Simulation summary

[r2SCAN on r2SCAN+rVV10 geometries] bare Mo(110), surface Mo atom (bonded to H and 10 Mo, and to Ga of the adsorbate; 0.1 Å above the adsorbate-free surface's top heavy atom) beside intact adsorbed GaEt3, coverage 0.89 per nm² (remark: at best metastable, as a reacted form is lower): Mo Bader charge (ground state) = 0.11 e, Bader charge on Mo in the core-hole state, including the charge of the hole = -0.33 e
[r2SCAN+rVV10] single Mo atom on freestanding 1T-PtSe2 monolayer with two Se vacancies at nearest sites on opposite faces, at its adsorption site: Bader charge on the Mo atom = 0.98 e, atomic moment of molybdenum by Hirshfeld analysis = 2.13 μB, total magnetization = 2 μB, closest Mo–Pt distance = 2.46 angstrom
[r2SCAN on r2SCAN+rVV10 geometries] OH-terminated amorphous InGaZnO4 (6.9 OH nm⁻²), Mo atom (in ClMoO2; bonded to 2 O and Cl, and to 2 O of the surface) of the adsorbed product of the step O-H* + MoO2Cl2 → O-MoO2Cl* + HCl, adsorbate coverage of 0.86 per nm² (remark: one small patch, and a learned potential made the glass; the surface is metastable, as it has a lower form; the product may have lower forms): Mo Bader charge (ground state) = 2.61 e
[r2SCAN on r2SCAN+rVV10 geometries] bare (0001) surface of α-Al2O3, Mo atom (in F4Mo; bonded to 4 F, and to 3 O of the surface) of reacted MoF6 (split into F4Mo (on Al and O) and 2 × F (on Al)), adsorbate coverage of 0.73 per nm² (remark: other products may be lower): Mo Bader charge (ground state) = 2.98 e
[DFT-r2SCAN] an extra Mo atom in amorphous HfAl2O5, charge +5, mean over cells' lowest sites (remark: a learned potential made the glass): Bader charge on the Mo atom = 2.57 e, total magnetization = 1 μB
[DFT-r2SCAN] 2H-molybdenum disulphide, substitutional carbon impurity at the sulfur site neighboring a hydrogen interstitial defect (C_S–H_i), 2H polytype, at the measured lattice, charge -1, atom: Mo with 1 C at 2.11 Å and 5 S at 2.40 to 2.41 Å, 2.1 Å from the defect: net Bader charge on Mo in the ground state = 1.30 e, Δq_Bader(Mo) relative to the pristine bulk = 0.04 e
[r2SCAN on r2SCAN+rVV10 geometries] adsorbate-free Ru(0001), Mo atom (bonded to 6 F, and to Ru of the surface) of intact adsorbed MoF6, adsorbate coverage of 0.99 per nm² (remark: at best metastable, as a reacted form is lower): Mo Bader charge (ground state) = 2.28 e, Bader charge on Mo in the core-hole state, including the charge of the hole = 1.88 e, gain in QTAIM electron population of the adsorbate due to the core hole (exaggerates the charge transfer) = 1.20